DFT results

gaseous Ga(OiPr), name: isopropoxogallium by ωB97M-V//ωB97X-D3(BJ) -> contribution of oxygen 2p atomic orbitals to the molecular orbital that loses an electron on vertical ionization 43 %, contribution of gallium 4s atomic orbitals to the molecular orbital that loses an electron on vertical ionization 28 %, contribution of gallium 4p atomic orbitals to the molecular orbital that loses an electron on vertical ionization 12 %, contribution of carbon 2p atomic orbitals to the molecular orbital that loses an electron on vertical ionization 7 %, contribution of hydrogen 1s atomic orbitals to the molecular orbital that loses an electron on vertical ionization 7 %, r.m.s. radius of the orbital that loses an electron on vertical ionisation 1.9 angstrom
gaseous C5F10O, name: perfluoro(3-methyl-2-butanone) by ωB97M-V//ωB97X-D3(BJ) -> contribution of oxygen 2p atomic orbitals to the molecular orbital that loses an electron on vertical ionization 59 %, contribution of carbon 2p atomic orbitals to the molecular orbital that loses an electron on vertical ionization 20 %, contribution of fluorine 2p atomic orbitals to the molecular orbital that loses an electron on vertical ionization 14 %, contribution of carbon 2s atomic orbitals to the molecular orbital that loses an electron on vertical ionization 4 %, r.m.s. radius of the orbital that loses an electron on vertical ionisation 1.6 angstrom